Task: estimate the DFT (r2SCAN) result for Cu8Ge3 (space group C2/m, monoclinic).
Answer: unscreened Drude plasma energy 6.52 eV, lowest unscreened intraband plasma energy over electric-field directions 5.61 eV, energy of the lowest-lying plasmon 17.40 eV, localised surface plasmon Q factor (−ε1/ε2) for 633 nm light 1.2, percentage of solar radiation absorbed by an opaque slab 24 % and visible light transmittance of a 10 nm film 31 %